First-principles data

compound & symmetry & method & remark & result \\
\hline
CdBeS2 & I-42d & r2SCAN meta-GGA & signs depend on the cell's orientation & d14 coefficient for second-harmonic generation 9.01 pm/V \\
CaSiTeO$_{6}$ & P312 & r2SCAN meta-GGA & signs depend on the cell's orientation & d22 coefficient for second-harmonic generation -3.12 pm/V \\
Sr$_{7}$H$_{12}$Cl$_{2}$ & P-6 & r2SCAN meta-GGA & signs depend on the cell's orientation & d11 coefficient for second-harmonic generation 0.52 pm/V; d22 coefficient for second-harmonic generation 0.32 pm/V \\
MgCdSe$_{2}$ & Pmc2$_{1}$ & r2SCAN meta-GGA & signs depend on the cell's orientation & d33 coefficient for second-harmonic generation -11.8 pm/V; d32 coefficient for second-harmonic generation 5.91 pm/V; d31 coefficient for second-harmonic generation 5.42 pm/V \\
TiNb(PO$_{4}$)$_{3}$ & R3c & r2SCAN meta-GGA & signs depend on the cell's orientation & d33 coefficient for second-harmonic generation -0.75 pm/V; d22 coefficient for second-harmonic generation 0.10 pm/V; d31 coefficient for second-harmonic generation -0.03 pm/V \\
RbLaSi(CN2)4 & I-4 & r2SCAN meta-GGA & signs depend on the cell's orientation & d14 coefficient for second-harmonic generation 0.73 pm/V; d31 coefficient for second-harmonic generation 0.21 pm/V \\
ScNbO4 & Pnc2 & r2SCAN meta-GGA & signs depend on the cell's orientation & d32 coefficient for second-harmonic generation -3.61 pm/V; d33 coefficient for second-harmonic generation -3.23 pm/V; d31 coefficient for second-harmonic generation -2.35 pm/V \\
wurtzite AlAs & - & r2SCAN meta-GGA & signs depend on the cell's orientation & d33 coefficient for second-harmonic generation 26.7 pm/V; d31 coefficient for second-harmonic generation -11.1 pm/V \\
Zn3BeO4 & Pmn21 & r2SCAN meta-GGA & signs depend on the cell's orientation & d33 coefficient for second-harmonic generation 5.55 pm/V; d31 coefficient for second-harmonic generation -2.58 pm/V; d32 coefficient for second-harmonic generation -2.55 pm/V \\
BeS & P6$_{3}$mc & r2SCAN meta-GGA & signs depend on the cell's orientation & d33 coefficient for second-harmonic generation 3.24 pm/V; d31 coefficient for second-harmonic generation -1.49 pm/V \\
In$_{2}$Te$_{2}$Se & I4$_{1}$md & r2SCAN meta-GGA & signs depend on the cell's orientation & d33 coefficient for second-harmonic generation 15.6 pm/V; d31 coefficient for second-harmonic generation -11.1 pm/V \\
IrTaO$_{4}$ & I4$_{1}$md & r2SCAN meta-GGA & signs depend on the cell's orientation & d31 coefficient for second-harmonic generation -34.2 pm/V; d33 coefficient for second-harmonic generation -14.1 pm/V \\
VBO$_{4}$ & I-4 & r2SCAN meta-GGA & signs depend on the cell's orientation & d31 coefficient for second-harmonic generation -7.09 pm/V; d14 coefficient for second-harmonic generation 3.62 pm/V \\
CdZn4Te5 & P3m1 & r2SCAN meta-GGA & signs depend on the cell's orientation & d33 coefficient for second-harmonic generation 66.6 pm/V; d31 coefficient for second-harmonic generation -22.0 pm/V; d22 coefficient for second-harmonic generation -1.24 pm/V \\
AgAlGeS$_{4}$ & I-4 & r2SCAN meta-GGA & signs depend on the cell's orientation & d14 coefficient for second-harmonic generation -15.3 pm/V; d31 coefficient for second-harmonic generation 2.10 pm/V \\
Sr3Ta6Si4O26 & P-62m & r2SCAN meta-GGA & signs depend on the cell's orientation & d11 coefficient for second-harmonic generation 0.59 pm/V \\
Pb$_{2}$ZrTiO$_{6}$ & P4mm & r2SCAN meta-GGA & signs depend on the cell's orientation & d31 coefficient for second-harmonic generation -11.3 pm/V; d33 coefficient for second-harmonic generation 0.42 pm/V \\
K$_{3}$Na$_{4}$Si$_{3}$(BF$_{4}$)F$_{18}$ & Imm2 & r2SCAN meta-GGA & signs depend on the cell's orientation & d31 coefficient for second-harmonic generation 0.11 pm/V; d32 coefficient for second-harmonic generation -0.10 pm/V; d33 coefficient for second-harmonic generation 0.00 pm/V \\
KBS$_{4}$O$_{12}$Cl$_{4}$ & Cc & r2SCAN meta-GGA & signs depend on the cell's orientation & d11 coefficient for second-harmonic generation 0.29 pm/V; d33 coefficient for second-harmonic generation 0.23 pm/V; d31 coefficient for second-harmonic generation -0.15 pm/V; d32 coefficient for second-harmonic generation 0.14 pm/V; d12 coefficient for second-harmonic generation 0.10 pm/V; d13 coefficient for second-harmonic generation -0.07 pm/V \\
Ag$_{3}$PS$_{4}$ & Pmn2$_{1}$ & r2SCAN meta-GGA & signs depend on the cell's orientation & d33 coefficient for second-harmonic generation -17.2 pm/V; d32 coefficient for second-harmonic generation 9.19 pm/V; d31 coefficient for second-harmonic generation 5.71 pm/V \\
BaGeSi$_{3}$O$_{9}$ & P-6c2 & r2SCAN meta-GGA & signs depend on the cell's orientation & d22 coefficient for second-harmonic generation 0.53 pm/V \\
ZnGeAsP & Cc & r2SCAN meta-GGA & signs depend on the cell's orientation & d32 coefficient for second-harmonic generation 128 pm/V; d31 coefficient for second-harmonic generation -127 pm/V; d11 coefficient for second-harmonic generation 28.0 pm/V; d12 coefficient for second-harmonic generation -3.96 pm/V; d33 coefficient for second-harmonic generation 1.30 pm/V; d13 coefficient for second-harmonic generation 0.68 pm/V \\
chalcopyrite LiGaTe$_{2}$ & I-42d & r2SCAN meta-GGA & signs depend on the cell's orientation & d14 coefficient for second-harmonic generation 48.3 pm/V \\
BaLaScO$_{4}$ & I4mm & r2SCAN meta-GGA & signs depend on the cell's orientation & d31 coefficient for second-harmonic generation -2.36 pm/V; d33 coefficient for second-harmonic generation -1.97 pm/V \\
Sn$_{2}$SeS & Pmn2$_{1}$ & r2SCAN meta-GGA & signs depend on the cell's orientation & d31 coefficient for second-harmonic generation -22.4 pm/V; d33 coefficient for second-harmonic generation -7.80 pm/V; d32 coefficient for second-harmonic generation -3.77 pm/V \\
Ag$_{2}$MgSnS$_{4}$ & P-42m & r2SCAN meta-GGA & signs depend on the cell's orientation & d14 coefficient for second-harmonic generation 4.89 pm/V \\
NH$_{4}$AgWS$_{4}$ & I-4 & r2SCAN meta-GGA & signs depend on the cell's orientation & d14 coefficient for second-harmonic generation -18.6 pm/V; d31 coefficient for second-harmonic generation -4.36 pm/V \\
wurtz-stannite Ag$_{2}$CdGeS$_{4}$ & - & r2SCAN meta-GGA & signs depend on the cell's orientation & d33 coefficient for second-harmonic generation 29.6 pm/V; d32 coefficient for second-harmonic generation -10.1 pm/V; d31 coefficient for second-harmonic generation -0.85 pm/V \\
santite (KB$_{5}$O$_{6}$(OH)$_{4}$·2H$_{2}$O) & - & r2SCAN meta-GGA & signs depend on the cell's orientation & d33 coefficient for second-harmonic generation -0.14 pm/V; d31 coefficient for second-harmonic generation 0.06 pm/V; d32 coefficient for second-harmonic generation 0.00 pm/V \\
Sr$_{3}$La(CN$_{2}$)$_{2}$F$_{5}$ & Cm & r2SCAN meta-GGA & signs depend on the cell's orientation & d12 coefficient for second-harmonic generation 1.87 pm/V; d32 coefficient for second-harmonic generation 1.66 pm/V; d33 coefficient for second-harmonic generation -0.97 pm/V; d13 coefficient for second-harmonic generation -0.70 pm/V; d11 coefficient for second-harmonic generation 0.57 pm/V; d31 coefficient for second-harmonic generation 0.41 pm/V \\
NaLa(CO$_{3}$)$_{2}$ & Pmc2$_{1}$ & r2SCAN meta-GGA & signs depend on the cell's orientation & d32 coefficient for second-harmonic generation -2.17 pm/V; d31 coefficient for second-harmonic generation 1.53 pm/V; d33 coefficient for second-harmonic generation 0.18 pm/V \\
Ag2SiS3 & Cc & r2SCAN meta-GGA & signs depend on the cell's orientation & d12 coefficient for second-harmonic generation 12.7 pm/V; d32 coefficient for second-harmonic generation -11.3 pm/V; d11 coefficient for second-harmonic generation -10.7 pm/V; d33 coefficient for second-harmonic generation -5.07 pm/V; d13 coefficient for second-harmonic generation 4.46 pm/V; d31 coefficient for second-harmonic generation -4.41 pm/V \\